| Compound | System | Theory | Remark | Assigned motion's contribution to the vibrational band [%] |
|---|---|---|---|---|
| (-111) facet of monoclinic HfO<sub>2</sub> hydroxylated to 2.3 terminal and 2.3 bridging OH sites per nm² | band of the skeletal bend at C bonded to C and three F (mixed with the skeletal bend at C bonded to C and two O; antisymmetric C-F stretch of CF bonded to C and two F; the 2nd highest in wavenumber of 4 such; one mode per cell) at the reacting site after the step OH* + CF3COOH → O2CCF3* + H2O, 1.3 nm² surface cell | r²SCAN+rVV10 | the product may have lower forms | 48 |
| α-cristobalite SiO<sub>2</sub>(101) with a single-silanol density of 4.9 nm⁻² | band of the bend of OH bonded to Si (mixed with the rock of CH3 bonded to N; the highest in wavenumber of 3 such; one mode per cell) at the reacting site after the step O-H* + HfCp(NMe2)3 → O-Hf(C5H5)(NMe2)2* + HNMe2, 1.6 nm² surface cell | r²SCAN+rVV10 | the product may have lower forms | 47 |
| β-Si<sub>3</sub>N<sub>4</sub>(0001) functionalized with NH<sub>2</sub> at 6.0/nm² and NH at 6.0/nm² | band of the rock of CH3 bonded to Si (mixed with the antisymmetric Si-C stretch of CH3 bonded to Si; skeletal bend at Si bonded to two C and two N; the 2nd highest in wavenumber of 4 such; one mode per cell) at the reacting site after the step N-H* + SiMe3(NMe2) → N-SiMe2(NMe2)* + CH4, 1.5 nm² surface cell | r²SCAN+rVV10 | the product may have lower forms | 36 |
| 2×1-reconstructed (100) face of silicon with one hydrogen atom chemisorbed on every dimer atom | band of the rock of CH2 bonded to C and N (mixed with the rock of CH3 bonded to C; 3 modes per cell) at the reacting site after the step Si-H* + Hf(NEtMe)4 → Si-Hf(NEtMe)3* + HNEtMe, 1.2 nm² surface cell | r²SCAN+rVV10 | the product may have lower forms | 46 |